[r2SCAN+rVV10] C8H6Br2CdN4 (space group Cmcm): electron occupation of the 4d subshell per cadmium atom = 10, Cd 4d-band center vs. VBM (occupied states) = -6.73 eV, electron occupation of the 2p subshell per carbon atom = 2.6, C 2p-band center vs. VBM (occupied states) = -5.25 eV, electron occupation of the 2p subshell per nitrogen atom = 3.2, N 2p-band center vs. VBM (occupied states) = -4.07 eV
[r²SCAN] CrAl10 (space group Fd-3m): electron occupation of the 3d subshell per chromium atom = 5.6, band center ε_3d − EF of occupied Cr states = -2.12 eV, electron occupation of the 3p subshell per aluminum atom = 2.1, band center ε_3p − EF of occupied Al states = -4.29 eV
[r2SCAN+rVV10] Ag2MnInSe4 (space group I-4): electron occupation of the 4d subshell per silver atom = 9.8, band center ε_4d − EF of occupied Ag states = -3.50 eV, electron occupation of the 3d subshell per manganese atom = 5.3, band center ε_3d − EF of occupied Mn states = -2.89 eV, electron occupation of the 5s subshell per indium atom = 1.0, band center ε_5s − EF of occupied In states = -6.39 eV
[r²SCAN] W2Pd3Pt4 (space group C2/m): electron occupation of the 5d subshell per tungsten atom = 4.8, band center ε_5d − EF of occupied W states = -3.50 eV, electron occupation of the 4d subshell per palladium atom = 9.2, band center ε_4d − EF of occupied Pd states = -3.55 eV, electron occupation of the 5d subshell per platinum atom = 8.9, band center ε_5d − EF of occupied Pt states = -3.99 eV